wurtzite AlN with Mg on 8.33% of the cation sites and Zr on 8.33% of the cation sites, (0001) film at +3% biaxial strain, one quasi-random Al40Mg4Zr4N48 cell; LDA (remark: not checked against measurements); lattice parameter a 3.253 Å; cell length c 4.820 Å
bromellite (beryllium oxide), O-site Cl (ClO), charge state +1, free-carrier scattering neglected, defect concentration 1 × 10²⁰ cm⁻³, T = 300 K, RTA; r2SCAN + T-matrix and Boltzmann transport (remark: this method missed its lab check on dopants that give free carriers; the defect's scattering is probably a little low); upper cutoff frequency for 50% of the cumulative phonon thermal conductivity 8.3 THz; phonon mean free path at 50% cumulative thermal conductivity 56 nm
aqueous conversion of [TiOF(OH)3]²⁻ (distorted square pyramidal, singlet) to [TiF(OH)5]²⁻ (octahedral, singlet), liquid water as the balancing species; LC-ωPBE-D3(BJ)/SMD//B3LYP-D4 with no outer waters (remark: not checked against measurements); ΔG⦵ at 25 °C 31.1 kJ/mol
dissociation of adsorbed SiI3 into SiI2* and I* on Si-terminated NbSi2(10-12); harmonic transition-state theory on RPBE//rev-vdW-DF2; decadic logarithm of the forward rate coefficient in s⁻¹ at 200 °C 11.6; decadic logarithm of the forward rate coefficient in s⁻¹ at 300 °C 11.7; decadic logarithm of the forward rate coefficient in s⁻¹ at 400 °C 11.8
free-standing ZrO2 slab (parent phase: monoclinic P21/c, orientation: (111), cation layers: 5), 1 H2O adsorbed on each surface per 49 Å² cell; one-shot HSE06 on r2SCAN+rVV10 orbitals and geometries (remark: not checked against measurements; sensitive to the arrangement of H; the k-mesh can miss a band edge); electron affinity from the bulk CBM, averaged over both surfaces 2.47 eV
two-atom system of uncharged Ni and Cu in free space, lowest-lying state found, measured from the free-atom dissociation limit; scalar-relativistic CCSD(T) (remark: not checked against measurements); interatomic potential energy U(r) at r = 0.8 Å 230.3 eV; interatomic potential energy U(r) at r = 0.9 Å 138.8 eV; interatomic potential energy U(r) at r = 1 Å 83.16 eV; interatomic potential energy U(r) at r = 1.1 Å 50.10 eV; interatomic potential energy U(r) at r = 1.3 Å 18.18 eV; interatomic potential energy U(r) at r = 1.4 Å 10.57 eV
pristine (110) surface of NiAl, reaction MoO2Cl2 → MoOCl2* + O*, 0.92 nm² slab cell, gas phase at 10 Pa; transition-state theory on optB88-vdW//r2SCAN+rVV10 (remark: r2SCAN+rVV10 missed its lab check on sticking probabilities; a structure isn't fully relaxed; other bonds change too; with estimated vibrations); log10 of the first-order rate constant for reaction of the adsorbed species, in s⁻¹, at 250 °C 6.1
thermal (plasma-free) ALD of Ru on Ru(0001), Ru(CO)5 + HCOOH chemistry, doses: 10 Pa for 2 s then 100 Pa for 10 s, with 5 s purges; a mean-field microkinetic model on RPBE//rev-vdW-DF2 (worse than guessing on published processes) (remark: this model missed its lab check; the model has no sink for the precursor's carbon, so any that stays limits growth; unlimited, CVD-like growth from an endless supply of gas, with solid C favoured); net growth per cycle of ruthenium at a deposition temperature of 200 °C 130000 atoms/nm²
bare Pt(111), reaction Hacac → C5H7O2* + H* (by C-H scission, with further changes of bonds; Hacac = acetylacetone (enol)), 1.07 nm² cell, gas at 10 Pa; transition-state theory on rev-vdW-DF2//r2SCAN+rVV10 (remark: this method missed its lab check on sticking probabilities; assumes that the H is carried off; its electronic state is in doubt; other bonds change too; with estimated vibrations); log10 of the site-normalized net reaction rate in s⁻¹ at 150 °C, with competing channels neglected 3.3; log10 of the site-normalized net reaction rate in s⁻¹ at 250 °C, with competing channels neglected 2.4; log10 of the site-normalized net reaction rate in s⁻¹ at 350 °C, with competing channels neglected 1.8; log10 of the site-normalized net reaction rate in s⁻¹ at 450 °C, with competing channels neglected 1.4
amorphous Ta2O5 surface with an OH density of 4.7 nm⁻², bis(ethylbenzene)molybdenum adsorbed, simulation cell cross-section 1.27 nm²; r2SCAN+rVV10 (remark: not checked against measurements; crowded by its periodic images; one patch of a glass that a learned potential made; the slab has a lower form); energy change on adsorption of the intact molecule (negative if bound) -1.41 eV
amorphous InGaZnO4, O atom (neighbours Ga at 1.85 Å (which has 3 O), Zn at 1.92 Å (5 O), In at 2.14 Å (5 O), Zn at 2.16 Å (4 O); 2.58 Å from the defect) at an O vacancy (charge +1; the missing O was bonded to 1 In, 1 Ga and 2 Zn; nearest metals Ga at 1.8 Å, Zn at 2.1 Å, Zn at 2.1 Å, In at 2.7 Å and In at 3.2 Å); HSE06 on r2SCAN geometries (remark: not checked against measurements; a learned potential made the glass; this form is never the stable one in HSE06); isotropic component of the ¹⁷O hyperfine tensor -47.5 MHz; ¹⁷O hyperfine principal value (smallest in magnitude) -38.4 MHz; intermediate-magnitude principal value of the ¹⁷O hyperfine tensor -38.7 MHz; principal ¹⁷O HFCC (largest in magnitude) -65.4 MHz
8-cation-layer unsupported (100) slab of anatase TiO2 (space group I41/amd), relaxed in-plane lattice parameters, as-cut surface areas, clean surfaces; r2SCAN+rVV10 (remark: not checked against measurements); average bond length d_avg in cation layer 1 from the surface (mean of both sides of the slab) 1.878 Å; average bond length d_avg in cation layer 2 from the surface (mean of both sides of the slab) 1.945 Å; average bond length d_avg in cation layer 3 from the surface (mean of both sides of the slab) 1.932 Å; average bond length d_avg in cation layer 4 from the surface (mean of both sides of the slab) 1.942 Å
bulk SiGe (F-43m) in which 3.7% of the germanium sites are occupied by gallium (impurity density 8.7×10²⁰ cm⁻³), ordered alloy supercell, periodic charge-neutral doping, pristine r2SCAN lattice constants, SOC not included; LAK on r2SCAN geometries (remark: not checked against measurements); rigid-band E_V − E_F of the undoped host at the same hole density 0.321 eV; rigid-band density of states at the Fermi level of the undoped host at the same hole concentration 4.4e+21 per eV per cm³
RbCu4Se3 [P4/mmm], r2SCAN structure; LAK; Fermi velocity averaged over the Fermi surface 3.25 ×10⁵ m/s
Si dangling bond back-bonded to three C atoms near the interface of SiO2 on the polar (0001) and (000-1) faces of 4H-SiC, 0.8 Å into the 4H-SiC from interface 1, the Si face, (0001), of 4H-SiC against SiO2, total charge 0, reaction: Si-H → bare Si + H in a nearby bond; r2SCAN + transition-state theory with a kT/h prefactor (remark: one path at one site in one model; the bonds that change differ from those named; a lower spin state wasn't relaxed; the same calculation in HSE06 missed its lab check); base-10 logarithm of the reverse rate constant (s⁻¹) including zero-point energy at 125 °C -10.6; base-10 logarithm of the reverse rate constant (s⁻¹) including zero-point energy at 400 °C -0.8
LuAlB4 [Cmmm], structure optimized with r2SCAN, axes chosen so that b > a > c; HSE; G/A (ballistic) across (001) 0.485 ×10¹⁵ S/m²; G/A (ballistic) across (100) 0.263 ×10¹⁵ S/m²; G/A (ballistic) across (010) 0.218 ×10¹⁵ S/m²; G/A (ballistic) across (110) 0.262 ×10¹⁵ S/m²; G/A (ballistic) across (101) 0.453 ×10¹⁵ S/m²; G/A (ballistic) across (011) 0.462 ×10¹⁵ S/m²
Ru replacing one Si atom at a depth of 0.6 Å in Ni-terminated δ-Ni2Si(100), axis convention b < a < c; rev-vdW-DF2 (remark: this method missed its lab check on pure metals; the clean slab may be magnetic); E_sub (Ru replacing Si, solid Ru and Si as references) 2.84 eV
the gas-phase reaction ZrH2 → ZrH + H; r2SCAN-D4//PBE0-D3(BJ) (remark: not checked against measurements; a ground state's spin is unsure; spin-orbit coupling is treated only roughly); ΔH_diss(298 K) of the bond 284.0 kJ/mol
gas-phase reaction SnMe3(OSiMe3) → SnMe3 + OSiMe3; ωB97M(2)//PBE0-D3(BJ) (remark: not checked against measurements); ΔH_diss(298 K) of the bond 430.8 kJ/mol
TiF + NH3 dissociation channel of the isolated TiF(NH3) molecule; B2GP-PLYP-D3(BJ)//ωB97X-D3(BJ) (remark: not checked against measurements; a ground state's spin is unsure); dissociation energy at 0 K 0.94 eV
the gas-phase dissociation AsHEt → AsEt + H; CCSD(T)//ωB97X-D3(BJ) (remark: not checked against measurements); dissociation energy at 0 K 2.88 eV
orthorhombic Pca2_1 HfO2:La (6.25% of cation sites) with compensating vacancies on 1.56% and additional uncompensated vacancies on 1.56% of the O sites, stress-free, Hf30La2O62 SQS supercell, one configuration; r2SCAN+rVV10 (remark: not checked against measurements); lattice parameter a 5.257 Å; unit-cell dimension along the b axis 5.036 Å; cell length c 5.083 Å
non-crystalline In–Ga–Zn oxide with [In]:[Ga]:[Zn] = 5:1:3, O atom (bonded to 2 In and 1 Ga at 1.83 to 2.12 Å), quenched, defect-free, sample ID 2; r2SCAN with semicore states (remark: such values missed their lab check; a learned potential made the glass); C_Q (e²qQ/h) of ¹⁷O 4.78 MHz
Si–Si bond breaking by HF attack on Si(SiH3)2(OH)-SiH3 in water (cluster model for Si), 3 additional explicit H₂O, etchant at 1 mol L⁻¹, associative reaction path; DLPNO-CCSD(T)/CBS//B3LYP-D4 plus ωB97M-V/SMD solvation (remark: this method missed its lab check); complexation free energy at 25 °C (reactant complex minus separated reactants) 21.9 kJ/mol; ΔG_TS1 vs. isolated reactants (Si–F bond making plus 2 H transfers, T = 25 °C) 82.7 kJ/mol; ΔG(separated reactants → intermediate adduct) at 25 °C 83.1 kJ/mol; free energy of the second transition state (Si–Si bond breaking, 2 hydrogen transfers) with respect to the isolated reactants at 25 °C 105.8 kJ/mol; G_rel of the product complex (25 °C, reference: infinitely separated reactants) -78.4 kJ/mol
a-Ga-Zn-O (cation ratio Ga:Zn = 1:1), O atom (neighbours Ga at 1.87 Å (which has 4 O), Ga at 1.89 Å (3 O), Zn at 2.01 Å (5 O); 3.03 Å from the defect) at an O vacancy holding one H (charge 0; as H on metal; the missing O was bonded to 1 Ga and 3 Zn; nearest metals Zn at 1.7 Å, Zn at 2.0 Å, Ga at 2.2 Å, Zn at 2.7 Å and Ga at 3.3 Å); HSE06 on r2SCAN geometries (remark: a learned potential made the glass; this form is never the stable one in HSE06); integrated s spin density within the atom's PAW sphere 0.012 electrons; α minus β p-electron population in the atom's PAW sphere 0.114 electrons
aluminum nitride [P63mc], V_N at the c-type threading screw dislocation, b = [0001], u = [0001], lowest-energy core of those found, linear defect density 1/(10.0 Å); r²SCAN (remark: not checked against measurements); Fermi level above the bulk VBM at which the defect in the bulk changes between charge states -1 and -2 4.64 eV
reaction of H3PO4 with Te(GeH3)(GeH2OH) in water to give P(O)(OH)2(OGeH2OH) and TeH(GeH3), 1 molar in pure water, molecules treated as undissociated, explicit solvent omitted; PBE0-D3(BJ)/SMD//B3LYP-D4 (remark: checked against only a few measurements); Gibbs free energy change for the reaction at 25 °C 21.9 kJ/mol
wurtzite AlN doped with 6.25% B on the cation sites, fully relaxed, one Al45B3N48 SQS, uniform switching through the layered hexagonal (P6_3/mmc) structure; HSE06 on r2SCAN+rVV10 geometries; calculated VBM–CBM gap (at the transition state) 4.4 eV
H2SO4 attack on a SiF3-OSi(OH)3 cluster representing SiO2 with Si–O bond rupture in aqueous medium, associative route in 1 M pre-associated etchant with 3 extra explicit solvent waters; ωB97M-V/SMD//B3LYP-D4 (remark: this method missed its lab check); G_rel of the product complex (25 °C, reference: infinitely separated reactants) 35.3 kJ/mol
short-circuited TiC(001)/KNbO3(001)/TiC(001) heterostructure with KNbO3 in the tetragonal P4mm phase, 16 cation planes thick, ending in NbO2 below and KO above, rock-salt TiC strained to fit the film, abrupt single-domain model; spin-polarized r2SCAN+rVV10 on geometries relaxed without spin (remark: not checked against measurements; the electrode is strained by up to 8.1%); energy difference between the two polarisation directions (upward minus downward) 0.01 J m-2
free-standing (101) slab of tetragonal (P42/nmc) HfO2 with 6 cation layers, indexed on a 3.6 × 3.6 × 5.2 Å cell, bare, doped with 1 Ti for Hf per 45 Å² cell, dopants in the middle layers; r2SCAN+rVV10 (remark: not checked against measurements; the k-mesh can miss a band edge); ionisation energy I (mean of top and bottom faces) 7.12 eV; depth of the conduction band minimum below the vacuum level, averaged over both faces 3.75 eV; calculated VBM–CBM gap (counting any surface states) 3.4 eV
gaseous EtCHO, name: propanal; binary-encounter-Bethe (BEB) theory on Hartree-Fock orbitals with an ωB97M-V threshold (remark: not checked against measurements); electron-impact ionisation rate coefficient for Maxwellian electrons at kT = 2 eV 1.2e-16 m³/s; electron-impact ionisation rate coefficient for Maxwellian electrons at kT = 3 eV 1.1e-15 m³/s; electron-impact ionisation rate coefficient for Maxwellian electrons at kT = 5 eV 8.2e-15 m³/s; electron-impact ionisation rate coefficient for Maxwellian electrons at kT = 10 eV 5e-14 m³/s